monoclinic YLaCs2O4 (space group P2/m) by HSE06 → mean distance between the cesium site and the 6 closest atoms 3.110 Å